Relaxed structures from a DFT study of these cases:
- tricarbonyl(trimethylenemethane)ruthenium adsorbed on a full inhibitor layer of aniline (bound by aniline → C6H6N* + H*; 2.7 per nm²) on bare amorphous Al2O3
- the reaction [C6H6N]* + Ru(tmm)(CO)3 → [C6H6N]Ru(tmm)(CO)2* + CO (Ru(tmm)(CO)3 = tricarbonyl(trimethylenemethane)ruthenium) at a full inhibitor layer of aniline (bound by aniline → C6H6N* + H*; 2.7 per nm²) on bare amorphous Al2O3
- the reaction Ru(tmm)(CO)3 → Ru(tmm)(CO)2* + CO (Ru(tmm)(CO)3 = tricarbonyl(trimethylenemethane)ruthenium) at a full inhibitor layer of aniline (bound by aniline → C6H6N* + H*; 2.7 per nm²) on bare amorphous Al2O3
- tricarbonyl(trimethylenemethane)ruthenium adsorbed on a full inhibitor layer of aniline (bound by aniline → C6H6N* + H*; 2.7 per nm²), less one molecule per cell, on bare amorphous Al2O3
- the reaction Ru(tmm)(CO)3 → Ru(tmm)(CO)2* + CO (Ru(tmm)(CO)3 = tricarbonyl(trimethylenemethane)ruthenium) at a full inhibitor layer of aniline (bound by aniline → C6H6N* + H*; 2.7 per nm²), less one molecule per cell, on bare amorphous Al2O3
- the reaction [C6H6N]* + Ru(tmm)(CO)3 → [C6H6N]Ru(tmm)(CO)2* + CO (Ru(tmm)(CO)3 = tricarbonyl(trimethylenemethane)ruthenium) at a full inhibitor layer of aniline (bound by aniline → C6H6N* + H*; 2.7 per nm²), less one molecule per cell, on bare amorphous Al2O3

They can include metastable forms and reference structures, such as a clean host or a free molecule. Learned potentials proposed many of the starting structures, and made any amorphous part.

A slab (Al36C19H26N2O60Ru), relaxed in r2SCAN+rVV10 with the first 52 atoms held:
144
Lattice="10.3634 0 0 -0.0736 10.699 0 0 0 27.5" pbc="T T F"
H 0.559 4.656 6
H 9.607 0.713 6.199
H 5.632 10.403 6.731
O 0.467 5.129 6.829
O 9.748 10.666 6.761
H 9.216 6.821 7.071
O 5.081 10.394 7.52
H 5.85 3.325 7.611
H 1.074 0.032 7.696
O 8.667 6.339 7.703
O 9.895 2.857 7.856
O 7.309 9.059 7.923
O 7.394 1.112 8.008
O 5.21 2.731 8.013
O 2.407 3.369 8.13
Al 9.449 4.684 8.081
Al 1.776 5.05 8.104
O 2.843 6.349 8.106
Al 8.641 10.293 8.097
O 1.708 0.529 8.281
Al 1.059 2.227 8.485
Al 5.694 1.061 8.626
O 7.882 4.029 8.639
O 9.609 8.793 8.656
Al 8.473 2.212 8.85
Al 5.698 9.097 8.78
Al 8.071 7.672 8.858
O 3.776 9.044 9.201
Al 3.864 3.176 9.336
O 0.419 4.942 9.326
O 9.387 0.712 9.424
Al 3.141 7.388 9.432
O 4.031 1.361 9.509
O 6.329 7.542 9.528
Al 2.936 10.63 9.5
O 5.972 10.427 9.972
Al 6.879 4.149 10.114
O 0.801 2.328 10.245
O 5.134 4.168 10.174
Al 10.305 8.272 10.16
O 1.593 7.613 10.329
O 9.011 7.104 10.36
O 7.605 2.534 10.503
O 2.728 4.054 10.619
Al 0.226 0.58 10.739
O 4.096 6.629 10.674
Al 0.954 4.024 10.781
O 1.936 10.629 10.955
O 7.274 5.504 11.122
Al 5.875 6.843 11.183
O 9.971 9.604 11.252
Al 4.009 4.947 11.604
Al 8.883 5.982 11.736
Al 5.883 10.134 11.676
O 10.129 4.641 11.922
Al 8.063 1.701 12.032
Al 1.942 7.246 12.067
O 9.797 1.367 12.176
O 6.3 8.408 12.18
O 7.246 0.262 12.405
O 2.48 5.66 12.632
O 5.234 5.924 12.603
O 4.42 10.61 12.61
O 4.507 3.478 12.741
O 0.219 7.412 12.703
Al 2.538 10.44 12.681
O 2.726 8.573 12.882
Al 10.067 9.151 12.911
O 2.236 1.516 13.356
O 7.566 2.752 13.482
O 8.63 5.752 13.547
O 0.875 10.259 13.511
Al 0.396 1.255 13.71
Al 9.995 4.535 13.717
Al 5.891 3.26 13.839
Al 7.047 8.586 13.809
Al 3.422 2.648 13.909
O 8.798 8.672 14.01
O 10.249 2.916 14.255
Al 5.162 6.168 14.295
Al 4.966 0.066 14.367
Al 2.382 5.442 14.422
O 4.961 1.85 14.599
O 0.65 5.567 14.676
O 6.532 7.181 14.749
Al 10.185 7.188 14.668
Al 2.764 8.407 14.703
O 6.102 4.718 14.838
O 6.479 10.002 14.778
O 9.319 0.779 14.868
O 2.923 3.919 14.934
O 3.582 6.734 14.878
Al 8.62 2.457 14.965
Al 7.64 5.746 15.108
O 3.619 9.856 15.079
O 1.171 8.081 15.256
Al 7.945 10.585 15.649
O 8.573 4.205 15.654
O 8.927 6.789 15.943
H 6.39 1.788 16.099
N 7.383 1.653 16.286
H 9.191 4.395 16.372
H 8.63 7.626 16.381
H 0.434 9.907 16.552
N 8.24 9.389 17.026
H 2.991 5.289 17.207
H 9.792 1.935 17.427
O 6.761 5.751 17.362
H 2.136 6.914 17.441
H 7.362 9.156 17.483
C 7.645 2.088 17.62
C 0.171 9.95 17.602
C 2.732 6.111 17.866
C 5.894 6.151 18.01
C 9.226 9.644 18
C 8.961 2.228 18.067
H 5.575 2.314 18.132
O 4.765 9.714 18.087
H 2.134 10.522 18.21
C 4.628 8.633 18.439
C 6.598 2.421 18.479
C 1.132 10.278 18.548
H 3.857 4.051 19.107
Ru 4.495 6.829 19.084
C 9.223 2.697 19.347
C 2.658 5.851 19.267
C 8.931 9.614 19.368
H 10.25 2.785 19.678
C 3.599 4.886 19.748
H 1.889 7.826 19.732
H 7.922 9.373 19.69
C 6.866 2.89 19.758
C 0.824 10.283 19.906
C 2.487 7 20.097
C 8.177 3.034 20.198
C 9.902 9.933 20.307
H 6.043 3.15 20.413
H 1.577 10.542 20.641
C 5.552 7.113 20.654
H 3.672 4.713 20.815
H 8.382 3.402 21.196
H 2.539 6.879 21.172
H 9.645 9.92 21.36
O 6.165 7.256 21.61

A slab (Al36C19H26N2O60Ru), relaxed in r2SCAN+rVV10 with the first 52 atoms held:
144
Lattice="10.3634 0 0 -0.0736 10.699 0 0 0 27.5" pbc="T T F"
H 0.559 4.656 6
H 9.607 0.713 6.199
H 5.632 10.403 6.731
O 0.467 5.129 6.829
O 9.748 10.666 6.761
H 9.216 6.821 7.071
O 5.081 10.394 7.52
H 5.85 3.325 7.611
H 1.074 0.032 7.696
O 8.667 6.339 7.703
O 9.895 2.857 7.856
O 7.309 9.059 7.923
O 7.394 1.112 8.008
O 5.21 2.731 8.013
O 2.407 3.369 8.13
Al 9.449 4.684 8.081
Al 1.776 5.05 8.104
O 2.843 6.349 8.106
Al 8.641 10.293 8.097
O 1.708 0.529 8.281
Al 1.059 2.227 8.485
Al 5.694 1.061 8.626
O 7.882 4.029 8.639
O 9.609 8.793 8.656
Al 8.473 2.212 8.85
Al 5.698 9.097 8.78
Al 8.071 7.672 8.858
O 3.776 9.044 9.201
Al 3.864 3.176 9.336
O 0.419 4.942 9.326
O 9.387 0.712 9.424
Al 3.141 7.388 9.432
O 4.031 1.361 9.509
O 6.329 7.542 9.528
Al 2.936 10.63 9.5
O 5.972 10.427 9.972
Al 6.879 4.149 10.114
O 0.801 2.328 10.245
O 5.134 4.168 10.174
Al 10.305 8.272 10.16
O 1.593 7.613 10.329
O 9.011 7.104 10.36
O 7.605 2.534 10.503
O 2.728 4.054 10.619
Al 0.226 0.58 10.739
O 4.096 6.629 10.674
Al 0.954 4.024 10.781
O 1.936 10.629 10.955
O 7.274 5.504 11.122
Al 5.875 6.843 11.183
O 9.971 9.604 11.252
Al 4.009 4.947 11.604
Al 8.888 5.988 11.737
Al 5.879 10.135 11.676
O 10.125 4.636 11.917
Al 8.058 1.702 12.035
Al 1.938 7.238 12.065
O 9.793 1.372 12.173
O 6.296 8.409 12.179
O 7.237 0.266 12.411
O 2.482 5.66 12.644
O 5.233 5.924 12.605
O 4.415 10.605 12.613
O 4.507 3.474 12.738
O 0.205 7.393 12.677
Al 2.533 10.44 12.679
O 2.719 8.571 12.874
Al 10.073 9.138 12.909
O 2.23 1.516 13.355
O 7.561 2.755 13.487
O 0.868 10.262 13.509
O 8.635 5.746 13.551
Al 0.386 1.256 13.707
Al 10.001 4.528 13.706
Al 5.884 3.257 13.841
Al 7.046 8.582 13.807
Al 3.418 2.646 13.906
O 8.797 8.653 13.999
O 10.239 2.916 14.264
Al 5.155 6.165 14.296
Al 4.962 0.059 14.369
Al 2.377 5.441 14.442
O 4.957 1.844 14.599
O 0.642 5.556 14.675
O 6.529 7.176 14.745
Al 10.165 7.17 14.654
Al 2.754 8.401 14.693
O 6.097 4.716 14.842
O 6.477 9.992 14.786
O 9.3 0.782 14.858
O 2.926 3.915 14.93
O 3.581 6.734 14.898
Al 8.61 2.461 14.972
Al 7.634 5.738 15.102
O 3.612 9.847 15.079
O 1.152 8.076 15.206
O 8.55 4.199 15.681
Al 7.938 10.589 15.654
O 8.918 6.778 15.945
H 6.378 1.783 16.093
N 7.369 1.652 16.293
H 0.458 10.012 16.346
H 9.194 4.408 16.369
H 8.639 7.619 16.381
N 8.322 9.412 17.026
O 6.697 5.844 17.386
C 0.285 10.016 17.415
H 9.757 1.936 17.481
C 7.605 2.052 17.64
H 7.492 9.166 17.558
O 2.107 6.388 17.747
O 5.032 10.187 17.774
C 9.388 9.66 17.913
H 2.28 10.617 17.861
C 5.919 6.462 17.971
H 5.523 2.246 18.124
C 8.911 2.186 18.118
C 3.076 6.809 18.175
C 4.865 9.136 18.195
C 1.319 10.335 18.281
C 6.538 2.337 18.494
Ru 4.691 7.424 19.038
C 9.22 9.575 19.299
C 9.144 2.588 19.426
H 8.249 9.292 19.696
C 1.132 10.29 19.66
C 6.779 2.726 19.804
H 10.165 2.672 19.778
C 10.261 9.889 20.161
C 8.079 2.857 20.278
H 1.937 10.559 20.334
H 5.937 2.922 20.459
H 5.462 5.261 20.716
C 4.611 5.931 20.705
H 3.637 5.476 20.835
H 6.949 7.221 20.774
C 6.068 7.851 20.75
C 3.683 8.151 20.909
H 6.232 8.907 20.929
H 2.679 7.766 21.032
C 4.802 7.288 21.111
H 3.81 9.212 21.08
H 10.099 9.838 21.232
H 8.262 3.159 21.302

A slab (Al36C12H20N2O57), relaxed in r2SCAN+rVV10 with the first 52 atoms held:
127
Lattice="10.3634 0 0 -0.0736 10.699 0 0 0 30" pbc="T T F"
H 0.559 4.656 6
H 9.607 0.713 6.199
H 5.632 10.403 6.731
O 0.467 5.129 6.829
O 9.748 10.666 6.761
H 9.216 6.821 7.071
O 5.081 10.394 7.52
H 5.85 3.325 7.611
H 1.074 0.032 7.696
O 8.667 6.339 7.703
O 9.895 2.857 7.856
O 7.309 9.059 7.923
O 7.394 1.112 8.008
O 5.21 2.731 8.013
O 2.407 3.369 8.13
Al 9.449 4.684 8.081
Al 1.776 5.05 8.104
O 2.843 6.349 8.106
Al 8.641 10.293 8.097
O 1.708 0.529 8.281
Al 1.059 2.227 8.485
Al 5.694 1.061 8.626
O 7.882 4.029 8.639
O 9.609 8.793 8.656
Al 8.473 2.212 8.85
Al 5.698 9.097 8.78
Al 8.071 7.672 8.858
O 3.776 9.044 9.201
Al 3.864 3.176 9.336
O 0.419 4.942 9.326
O 9.387 0.712 9.424
Al 3.141 7.388 9.432
O 4.031 1.361 9.509
O 6.329 7.542 9.528
Al 2.936 10.63 9.5
O 5.972 10.427 9.972
Al 6.879 4.149 10.114
O 0.801 2.328 10.245
O 5.134 4.168 10.174
Al 10.305 8.272 10.16
O 1.593 7.613 10.329
O 9.011 7.104 10.36
O 7.605 2.534 10.503
O 2.728 4.054 10.619
Al 0.226 0.58 10.739
O 4.096 6.629 10.674
Al 0.954 4.024 10.781
O 1.936 10.629 10.955
O 7.274 5.504 11.122
Al 5.875 6.843 11.183
O 9.971 9.604 11.252
Al 4.009 4.947 11.604
Al 8.893 5.985 11.727
Al 5.876 10.136 11.675
O 10.127 4.632 11.916
Al 8.055 1.704 12.036
Al 1.934 7.24 12.067
O 9.79 1.373 12.176
O 6.294 8.409 12.178
O 7.237 0.266 12.407
O 2.474 5.659 12.642
O 5.231 5.924 12.611
O 4.41 10.605 12.609
O 4.504 3.478 12.742
O 0.201 7.389 12.674
Al 2.527 10.437 12.682
O 2.709 8.571 12.887
Al 10.07 9.131 12.908
O 2.222 1.513 13.354
O 7.552 2.757 13.489
O 8.633 5.736 13.531
O 0.86 10.258 13.509
Al 0.378 1.25 13.713
Al 10.006 4.524 13.702
Al 7.039 8.585 13.808
Al 3.408 2.647 13.903
Al 5.875 3.258 13.85
O 8.794 8.633 13.998
O 10.23 2.914 14.268
Al 5.135 6.171 14.305
Al 4.953 0.063 14.364
Al 2.364 5.445 14.439
O 4.946 1.847 14.6
O 0.626 5.565 14.683
O 6.52 7.173 14.74
Al 10.143 7.18 14.676
Al 2.737 8.409 14.712
O 6.468 10 14.774
O 9.295 0.775 14.871
O 2.906 3.916 14.92
O 6.084 4.722 14.862
O 3.56 6.738 14.9
Al 8.603 2.458 14.976
Al 7.632 5.732 15.038
O 3.606 9.854 15.08
O 1.132 8.084 15.224
O 8.529 4.203 15.675
Al 7.919 10.594 15.664
O 8.865 6.765 15.954
H 6.373 1.811 16.128
N 7.365 1.653 16.298
H 9.167 4.413 16.369
H 8.562 7.617 16.365
H 0.4 9.857 16.577
N 8.194 9.366 17.01
H 9.793 1.74 17.423
H 7.311 9.119 17.449
C 7.669 2.073 17.63
C 0.136 9.829 17.628
C 9.183 9.54 18.002
C 8.994 2.097 18.068
H 5.629 2.499 18.147
H 2.125 10.25 18.276
C 6.659 2.5 18.49
C 1.111 10.032 18.594
C 9.3 2.527 19.352
C 8.881 9.428 19.363
H 10.332 2.519 19.679
H 7.863 9.204 19.667
C 6.973 2.932 19.772
C 0.802 9.942 19.947
C 8.292 2.947 20.211
C 9.863 9.63 20.323
H 6.178 3.262 20.43
H 1.566 10.098 20.699
H 8.531 3.282 21.211
H 9.604 9.549 21.372

A slab (Al36C12H20N2O57), relaxed in r2SCAN+rVV10 with the first 52 atoms held:
127
Lattice="10.3634 0 0 -0.0736 10.699 0 0 0 30" pbc="T T F"
H 0.559 4.656 6
H 9.607 0.713 6.199
H 5.632 10.403 6.731
O 0.467 5.129 6.829
O 9.748 10.666 6.761
H 9.216 6.821 7.071
O 5.081 10.394 7.52
H 5.85 3.325 7.611
H 1.074 0.032 7.696
O 8.667 6.339 7.703
O 9.895 2.857 7.856
O 7.309 9.059 7.923
O 7.394 1.112 8.008
O 5.21 2.731 8.013
O 2.407 3.369 8.13
Al 9.449 4.684 8.081
Al 1.776 5.05 8.104
O 2.843 6.349 8.106
Al 8.641 10.293 8.097
O 1.708 0.529 8.281
Al 1.059 2.227 8.485
Al 5.694 1.061 8.626
O 7.882 4.029 8.639
O 9.609 8.793 8.656
Al 8.473 2.212 8.85
Al 5.698 9.097 8.78
Al 8.071 7.672 8.858
O 3.776 9.044 9.201
Al 3.864 3.176 9.336
O 0.419 4.942 9.326
O 9.387 0.712 9.424
Al 3.141 7.388 9.432
O 4.031 1.361 9.509
O 6.329 7.542 9.528
Al 2.936 10.63 9.5
O 5.972 10.427 9.972
Al 6.879 4.149 10.114
O 0.801 2.328 10.245
O 5.134 4.168 10.174
Al 10.305 8.272 10.16
O 1.593 7.613 10.329
O 9.011 7.104 10.36
O 7.605 2.534 10.503
O 2.728 4.054 10.619
Al 0.226 0.58 10.739
O 4.096 6.629 10.674
Al 0.954 4.024 10.781
O 1.936 10.629 10.955
O 7.274 5.504 11.122
Al 5.875 6.843 11.183
O 9.971 9.604 11.252
Al 4.009 4.947 11.604
Al 8.894 5.985 11.727
Al 5.876 10.135 11.675
O 10.126 4.631 11.915
Al 8.055 1.703 12.036
Al 1.934 7.24 12.067
O 9.789 1.372 12.176
O 6.294 8.409 12.179
O 7.236 0.266 12.408
O 2.474 5.659 12.642
O 5.231 5.924 12.611
O 4.409 10.605 12.609
O 4.503 3.478 12.741
O 0.2 7.388 12.673
Al 2.526 10.438 12.682
O 2.708 8.571 12.886
Al 10.07 9.13 12.908
O 2.221 1.513 13.355
O 7.551 2.757 13.488
O 8.633 5.736 13.531
O 0.86 10.258 13.509
Al 0.377 1.25 13.713
Al 10.006 4.524 13.702
Al 5.875 3.258 13.85
Al 7.039 8.586 13.809
Al 3.408 2.647 13.902
O 8.794 8.631 13.998
O 10.23 2.913 14.268
Al 5.135 6.171 14.305
Al 4.952 0.063 14.365
Al 2.363 5.445 14.439
O 4.946 1.847 14.6
O 0.626 5.564 14.683
O 6.52 7.173 14.74
Al 10.142 7.178 14.674
Al 2.737 8.408 14.711
O 6.468 9.999 14.776
O 9.294 0.776 14.872
O 2.906 3.916 14.92
O 6.084 4.722 14.862
O 3.56 6.737 14.9
Al 8.602 2.458 14.975
Al 7.631 5.732 15.038
O 3.606 9.853 15.08
O 1.131 8.082 15.222
O 8.529 4.203 15.674
Al 7.917 10.596 15.667
O 8.865 6.764 15.954
H 6.37 1.811 16.118
N 7.361 1.655 16.296
H 9.167 4.413 16.368
H 8.563 7.614 16.366
H 0.401 9.874 16.552
N 8.202 9.371 17.014
H 9.775 1.724 17.454
H 7.323 9.124 17.462
C 7.653 2.092 17.626
C 0.149 9.842 17.605
C 9.202 9.545 17.995
C 8.973 2.106 18.081
H 5.613 2.56 18.105
H 2.143 10.271 18.23
C 6.638 2.552 18.463
C 1.135 10.047 18.56
C 9.268 2.558 19.36
C 8.917 9.428 19.359
H 10.295 2.542 19.701
C 6.941 3.005 19.74
H 7.903 9.197 19.674
C 0.842 9.952 19.917
C 8.254 3.011 20.195
C 9.909 9.632 20.307
H 6.143 3.361 20.38
H 1.613 10.112 20.659
H 8.485 3.365 21.192
H 9.663 9.546 21.359

A slab (Al36C19H26N2O60Ru), relaxed in r2SCAN+rVV10 with the first 52 atoms held:
144
Lattice="10.3634 0 0 -0.0736 10.699 0 0 0 27.5" pbc="T T F"
H 0.559 4.656 6
H 9.607 0.713 6.199
H 5.632 10.403 6.731
O 0.467 5.129 6.829
O 9.748 10.666 6.761
H 9.216 6.821 7.071
O 5.081 10.394 7.52
H 5.85 3.325 7.611
H 1.074 0.032 7.696
O 8.667 6.339 7.703
O 9.895 2.857 7.856
O 7.309 9.059 7.923
O 7.394 1.112 8.008
O 5.21 2.731 8.013
O 2.407 3.369 8.13
Al 9.449 4.684 8.081
Al 1.776 5.05 8.104
O 2.843 6.349 8.106
Al 8.641 10.293 8.097
O 1.708 0.529 8.281
Al 1.059 2.227 8.485
Al 5.694 1.061 8.626
O 7.882 4.029 8.639
O 9.609 8.793 8.656
Al 8.473 2.212 8.85
Al 5.698 9.097 8.78
Al 8.071 7.672 8.858
O 3.776 9.044 9.201
Al 3.864 3.176 9.336
O 0.419 4.942 9.326
O 9.387 0.712 9.424
Al 3.141 7.388 9.432
O 4.031 1.361 9.509
O 6.329 7.542 9.528
Al 2.936 10.63 9.5
O 5.972 10.427 9.972
Al 6.879 4.149 10.114
O 0.801 2.328 10.245
O 5.134 4.168 10.174
Al 10.305 8.272 10.16
O 1.593 7.613 10.329
O 9.011 7.104 10.36
O 7.605 2.534 10.503
O 2.728 4.054 10.619
Al 0.226 0.58 10.739
O 4.096 6.629 10.674
Al 0.954 4.024 10.781
O 1.936 10.629 10.955
O 7.274 5.504 11.122
Al 5.875 6.843 11.183
O 9.971 9.604 11.252
Al 4.009 4.947 11.604
Al 8.897 5.98 11.719
Al 5.863 10.134 11.684
O 10.12 4.622 11.923
Al 8.054 1.694 12.03
Al 1.956 7.256 12.074
O 9.787 1.358 12.177
O 6.29 8.417 12.177
O 7.227 0.263 12.406
O 2.48 5.66 12.623
O 5.229 5.921 12.608
O 4.521 3.462 12.736
O 0.229 7.399 12.659
Al 2.523 10.45 12.654
O 4.409 10.576 12.691
O 2.733 8.59 12.922
Al 10.092 9.131 12.912
O 2.245 1.512 13.296
O 7.555 2.753 13.475
O 8.637 5.778 13.515
O 0.879 10.27 13.504
Al 0.395 1.254 13.707
Al 9.974 4.525 13.725
Al 7.064 8.62 13.799
Al 3.418 2.635 13.888
Al 5.884 3.256 13.854
O 8.813 8.617 13.983
O 10.245 2.9 14.24
Al 5.14 6.175 14.303
Al 4.982 0.048 14.436
Al 2.359 5.423 14.413
O 4.946 1.838 14.625
Al 10.133 7.181 14.648
O 0.631 5.57 14.665
O 6.522 7.196 14.704
Al 2.743 8.379 14.747
O 6.099 4.728 14.85
O 6.516 10.029 14.804
O 9.284 0.763 14.89
Al 8.618 2.448 14.944
O 2.911 3.904 14.899
O 3.547 6.715 14.873
Al 7.627 5.76 15.024
O 1.108 8.116 15.182
O 3.708 9.762 15.268
O 8.592 4.228 15.565
Al 7.931 10.625 15.777
O 8.875 6.752 15.944
O 1.662 1.265 16.059
H 6.399 1.855 16.11
N 7.388 1.725 16.319
H 9.172 4.423 16.314
H 8.596 7.594 16.378
C 1.312 0.266 16.473
H 7.107 8.856 16.978
N 8.037 9.276 17.029
O 5.399 6.612 17.389
C 4.829 7.624 17.359
C 7.678 2.418 17.537
H 9.719 1.743 17.608
Ru 3.821 9.166 17.589
H 5.736 3.33 17.687
C 2.233 8.138 17.736
H 5.512 0.834 17.77
H 3.178 1.262 18.073
C 8.967 2.375 18.068
C 6.729 3.256 18.121
O 1.368 7.469 18.081
H 10.107 10.512 18.234
C 8.52 9.078 18.335
C 5.369 10.623 18.353
C 3.092 0.351 18.653
H 6.304 10.203 18.7
H 7.117 7.502 18.76
C 9.589 9.803 18.864
H 2.155 0.187 19.17
C 9.301 3.155 19.168
C 7.068 4.033 19.22
C 7.924 8.107 19.156
C 4.206 10.47 19.161
H 10.308 3.11 19.565
C 8.354 3.988 19.749
H 6.323 4.69 19.652
C 4.052 9.158 19.729
H 4.942 8.64 20.071
C 10.014 9.599 20.168
H 3.14 8.93 20.271
C 8.357 7.905 20.458
H 8.619 4.606 20.598
H 0.472 10.191 20.558
C 9.402 8.655 20.982
H 7.866 7.153 21.067
H 9.735 8.504 22.001

A slab (Al36C18H26N2O59Ru), relaxed in r2SCAN+rVV10 with the first 52 atoms held:
142
Lattice="10.3634 0 0 -0.0736 10.699 0 0 0 27.5" pbc="T T F"
H 0.559 4.656 6
H 9.607 0.713 6.199
H 5.632 10.403 6.731
O 0.467 5.129 6.829
O 9.748 10.666 6.761
H 9.216 6.821 7.071
O 5.081 10.394 7.52
H 5.85 3.325 7.611
H 1.074 0.032 7.696
O 8.667 6.339 7.703
O 9.895 2.857 7.856
O 7.309 9.059 7.923
O 7.394 1.112 8.008
O 5.21 2.731 8.013
O 2.407 3.369 8.13
Al 9.449 4.684 8.081
Al 1.776 5.05 8.104
O 2.843 6.349 8.106
Al 8.641 10.293 8.097
O 1.708 0.529 8.281
Al 1.059 2.227 8.485
Al 5.694 1.061 8.626
O 7.882 4.029 8.639
O 9.609 8.793 8.656
Al 8.473 2.212 8.85
Al 5.698 9.097 8.78
Al 8.071 7.672 8.858
O 3.776 9.044 9.201
Al 3.864 3.176 9.336
O 0.419 4.942 9.326
O 9.387 0.712 9.424
Al 3.141 7.388 9.432
O 4.031 1.361 9.509
O 6.329 7.542 9.528
Al 2.936 10.63 9.5
O 5.972 10.427 9.972
Al 6.879 4.149 10.114
O 0.801 2.328 10.245
O 5.134 4.168 10.174
Al 10.305 8.272 10.16
O 1.593 7.613 10.329
O 9.011 7.104 10.36
O 7.605 2.534 10.503
O 2.728 4.054 10.619
Al 0.226 0.58 10.739
O 4.096 6.629 10.674
Al 0.954 4.024 10.781
O 1.936 10.629 10.955
O 7.274 5.504 11.122
Al 5.875 6.843 11.183
O 9.971 9.604 11.252
Al 4.009 4.947 11.604
Al 8.897 5.986 11.727
Al 5.872 10.135 11.68
O 10.12 4.624 11.923
Al 8.063 1.707 12.034
Al 1.94 7.237 12.072
O 9.796 1.367 12.177
O 6.296 8.414 12.171
O 7.225 0.283 12.398
O 2.471 5.647 12.634
O 5.226 5.921 12.608
O 4.524 3.469 12.744
O 0.209 7.386 12.657
Al 2.524 10.432 12.659
O 4.406 10.576 12.661
O 2.717 8.567 12.914
Al 10.085 9.123 12.909
O 2.252 1.487 13.363
O 7.576 2.756 13.496
O 8.63 5.767 13.527
O 0.878 10.255 13.49
Al 0.397 1.241 13.71
Al 9.982 4.528 13.722
Al 7.049 8.592 13.801
Al 3.429 2.635 13.896
Al 5.896 3.251 13.859
O 8.802 8.626 13.987
O 10.266 2.907 14.25
Al 5.128 6.165 14.303
Al 4.993 0.056 14.4
Al 2.35 5.41 14.43
O 4.961 1.839 14.61
O 0.621 5.579 14.678
O 6.507 7.18 14.707
Al 10.109 7.185 14.672
Al 2.715 8.368 14.736
O 6.512 10.023 14.76
O 9.336 0.759 14.874
O 2.893 3.885 14.914
O 6.089 4.721 14.865
O 3.536 6.704 14.883
Al 8.65 2.451 14.969
Al 7.621 5.748 15.041
O 1.079 8.132 15.202
O 3.705 9.751 15.176
O 8.588 4.224 15.607
Al 7.956 10.601 15.692
O 8.839 6.775 15.955
N 7.474 1.677 16.332
H 6.485 1.898 16.256
H 9.195 4.444 16.327
H 8.492 7.612 16.367
H 2.346 0.993 17.033
N 7.988 9.306 16.99
H 4.74 1.333 17.06
H 6.984 9.173 17.11
Ru 3.803 9.308 17.402
H 9.813 1.061 17.504
C 5.133 7.992 17.485
H 0.161 8.752 17.507
C 7.959 2.167 17.593
C 2.644 7.836 17.582
O 5.818 7.072 17.657
O 2.06 6.878 17.841
C 2.447 0.314 17.875
C 4.848 0.603 17.857
H 6.243 3.412 17.954
C 9.221 1.789 18.051
C 7.215 3.098 18.32
C 8.575 9.211 18.27
H 5.808 0.566 18.357
C 9.927 8.896 18.402
H 1.463 10.691 18.361
C 3.668 0.298 18.597
C 9.724 2.325 19.231
H 6.748 9.588 19.327
C 7.802 9.359 19.427
C 7.724 3.626 19.496
C 3.747 9.876 19.492
H 0.339 2.015 19.575
C 0.117 8.735 19.666
H 1.156 8.447 19.752
C 8.98 3.246 19.956
H 7.138 4.353 20.046
H 2.877 9.536 20.038
H 4.689 9.761 20.017
C 8.366 9.211 20.683
C 9.715 8.9 20.813
H 9.371 3.663 20.875
H 7.748 9.338 21.564
H 10.16 8.774 21.792
